Computed values

initially clean W(110) with 1.2 H atoms added per nm², recoil ejection of W from the surface, out-of-plane outward kick to W, recoil energy 11.1 eV, surface bonds 10 W-W and 1 W-H, 1.10 Å below the highest atom, 0.85 nm² cell, T 0 K, one MD run by r²SCAN molecular dynamics => normal kinetic energy of the W atom at 164.27 fs 1.26 eV, normal kinetic energy of the W atom at 211.48 fs 0.85 eV, normal kinetic energy of the W atom at 267.52 fs 0.67 eV